formula & space group & system & functional & remark & result \\
\hline
Zr$_{2}$SrBaS$_{6}$ & #187 & external pressure of 2 GPa & revPBE & - & computed electronic band gap 0.00 eV \\
PtNi3Al4 & P4/mmm & +0.8% biaxial strain in the (001) plane & revPBE & doubtful: it includes the strain energy of another functional's geometry & elastic strain energy -0.221 meV/atom \\
L12 Ni$_{3}$Ge & - & - & DFT-r2SCAN & doubtful & average DOS within approximately ±0.2 eV of the Fermi level 0.488 states/eV per atom \\
In$_{5}$P$_{3}$As$_{2}$ & #160 & +1.2% (0001) biaxial strain & GFN1-xTB (tight binding) & - & elastic strain energy 2.477 meV/atom; average in-plane stress (tensile positive) 1.219 GPa \\
TiAg$_{2}$BaSe$_{4}$ & #23 & -1% (010) biaxial strain & DFT-PBEsol & - & longest Se bond length in the first coordination shell 2.524 Å; out-of-plane strain ε$_{⊥}$ for the (010) orientation 1.295 % \\
Zn$_{3}$MgHg$_{2}$Se$_{6}$ & #1 & P1 atomic arrangement with 43% mixed pairs & DFT-PBEsol & - & V/N 25.0 Å^3/atom \\
V$_{3}$HfO$_{8}$ & #115 & - & DFT-PBEsol & - & formation energy from the elements -2.53 eV/atom \\
Fe$_{2}$Y & #194 & ISPIN = 1 & DFT-r2SCAN & - & computed electronic band gap 0.00 eV \\